Y3CuGe3 (space group C2/m) by DFT-r2SCAN -> number of electrons in occupied 4d states per Y atom 2.1, occupied Y 4d band centre relative to EF -2.29 eV, number of electrons in occupied 3d states per Cu atom 9.7, occupied Cu 3d band centre relative to EF -3.61 eV, number of electrons in occupied 4s states per Ge atom 1.4, occupied Ge 4s band centre relative to EF -8.89 eV